Simulation summary

Compound & Symmetry & Case & Method & Remark & Result \\
\hline
CaTlSeCl & R3m & on the lattice of CaTlSeBr & rVV10 & - & lowest ω_opt(Γ) (< 0 if imaginary) 53.98 cm^-1 \\
Ni4LaMg & F-43m, no. 216 & - & DFT (r2SCAN) & - & ρ(300 K) 21.4 μΩ·cm \\
Zn3BeTe4 & P-4m2, no. 115 & - & DFT (r2SCAN) & - & lowest ω_opt(Γ) (< 0 if imaginary) 51.41 cm^-1; mean high-frequency relative permittivity 7.586; polarization-averaged long-wavelength refractive index 2.754; n_e − n_o 0.006 \\
BaSrPdZn & R3m & - & DFT (LDA) & doubtful & average Fermi velocity 3.323 10⁵ m/s \\
Sn2O3 & P2_1/c, no. 14 & -0.75% biaxial strain in the (001) plane & RS-DDH & - & theoretical lowest direct band-gap energy E_dir 2.537 eV \\
ZnPbSeTe & Cc, no. 9 & on the lattice of CdZnSeTe & PET-OMAD-S (machine-learned potential) & without LO-TO splitting & ω_max(Γ) 224 cm^-1 \\
Pb2Ag2LaSr & P-3m1, no. 164 & - & hybrid DFT (HSE06) & - & density of states within about 0.2 eV of the Fermi energy 0.344 states/eV per atom \\
PbBaSe2 & R-3m, no. 166 & - & PBEsol on HSE06 bands + spin-orbit coupling & - & μ_n (directional avg., T = 300 K) 97.67 cm2/V·s; μ_e in the basal plane at 300 K 118.6 cm2/V·s; μ_n (∥ c, T = 300 K) 55.77 cm2/V·s \\